Compound & Case & Method & Remark & Result \\
\hline
exchange reaction MoF6(g) + Al(CH3)2Cl(g) → MoClF5(g) + Al(CH3)2F(g) & - & PW6B95-D3(BJ)//ωB97X-D3(BJ) & not checked against measurements & ΔH_TS (298 K, singlet, step 1 of 2, vs. separated reactants) -11.3 kJ mol⁻¹ \\
gas-phase reaction HN(CH3)2 + SiCl(OSiH3)3 → HCl + Si(OSiH3)3(N(CH3)2) & second reactant: a molecular model of a chloride; surface modeled: silica & PBE0-D3(BJ)//ωB97X-D3(BJ) & not checked against measurements & ΔH_TS (298 K, singlet, step 1 of 2, vs. separated reactants) -1.1 kJ mol⁻¹ \\
the gas-phase silylation Ru(EtCp)2 + SiH4 → Ru(EtCp)(SiH3) + EtCpH & EtCpH: 1-ethylcyclopentadiene & PBE0-D3(BJ)//ωB97X-D3(BJ) & not checked against measurements & ΔH_TS (298 K, singlet, step 2 of 2, vs. separated reactants) 135.0 kJ mol⁻¹ \\
the gas-phase protolysis Pt(MeCp)(CH3)3 + HCl → Pt(MeCp)(CH3)2Cl + CH4 & - & ωB97M-V//ωB97X-D3(BJ) & this method missed its lab check on activation energies & ΔH_TS (298 K, singlet, step 1 of 2, vs. separated reactants) 105.5 kJ mol⁻¹ \\